Simulation summary

Calculations on LaBiO3 (lanthanum bismuth oxide) (R3c) with SevenNet-l3i5+D3(BJ) (machine-learned potential) yield a cell volume per atom of 16.9 Å³/atom. Calculations on intermetallic NiAuMg2 (P4/mmm) (biaxial ε∥ = +1%, (110) plane) with PET-OMAD-S (machine-learned potential) (remark: doubtful: it relaxed to a cell whose proportions differ from the given one's by over 8%) yield a strain energy per atom of 0.679 meV per atom and an average in-plane normal stress (+ tensile, − compressive) of 0.737 GPa. With PBEsol, we obtain for calcium dihydrogen arsenate (P-1) a computed band gap of 3.79 eV. With PBEsol, we obtain for Fe3AlH (iron aluminum hydride) (Pm-3m) a D_calc of 6.761 g/cc, a nearest-neighbor distance averaged over all atoms of 1.968 angstrom, an a-axis length of 3.635 angstrom and an average nearest-neighbor distance at the 6-coordinate H site of 1.817 angstrom.